DFT results

ScZrRuCo in F-43m | DFT (PBEsol) | cell volume per atom: 15.8 Å^3/atom
BaCu2Ga5 in C2/m | PET-OMat-S (machine-learned potential) | cell volume per atom: 19.4 Å^3/atom
Cs2CaZn2SeS3 in Cm | HSE06 hybrid DFT | cell volume per atom: 27.9 Å^3/atom
SrNi2Mg3 in P6/mmm | r2SCAN meta-GGA | cell volume per atom: 20.6 Å^3/atom
Mg2Cd3Te5 in R3m | DFT (PBEsol) | cell volume per atom: 33.9 Å^3/atom
Pd3Au3Ga2 in P-62m | r2SCAN meta-GGA | cell volume per atom: 15.8 Å^3/atom
TaAsO5 in P4/n | r2SCAN meta-GGA | cell volume per atom: 12.4 Å^3/atom
Ta8Ag in I4/mmm | PET-OMAD-S (machine-learned potential) | cell volume per atom: 17.6 Å^3/atom
HfCrAl4 in Pmma | DFT (PBEsol) | cell volume per atom: 16.3 Å^3/atom
MoCl3Br in Immm | rVV10 | cell volume per atom: 24.4 Å^3/atom
Mg2Cu3P in P6_3/mmc | PET-OMat-S (machine-learned potential) | cell volume per atom: 14.3 Å^3/atom
AgCrO3F in C2/m | rVV10 | cell volume per atom: 14.5 Å^3/atom
Mg2Cd3SSe4 in R3m | PET-MAD-S 1.6 (machine-learned potential) | cell volume per atom: 27.0 Å^3/atom
LaFeCoAsN in Cmc2_1 | DFT (PBEsol) | cell volume per atom: 14.0 Å^3/atom
Ca2AgCu2 in C2/c | r2SCAN meta-GGA | cell volume per atom: 21.2 Å^3/atom
CdAl4SbAs3Se in Pm | r2SCAN meta-GGA | cell volume per atom: 25.1 Å^3/atom